Calculated properties

Cl-modified W(110) (1.2 Cl nm⁻² added to the bare surface), recoil ejection of WCl from the surface, kick along the outward normal to the group WCl as a whole with ligands that it shared with its neighbours, which has 10 W-W and 2 Cl-W bonds to the surface and whose W lies 1.91 Å below the highest atom, 0.85 nm² cell at 0 K, one trajectory after a recoil of 11.95 eV by r2SCAN molecular dynamics → rise of the WCl (at 16.49 fs) 0.520 Å, rise of the WCl (at 34.4 fs) 1.04 Å, rise of the WCl (at 53.82 fs) 1.55 Å, rise of the WCl (at 74.73 fs) 2.03 Å, rise of the WCl (at 100.56 fs) 2.52 Å, rise of the WCl (at 135.76 fs) 3.06 Å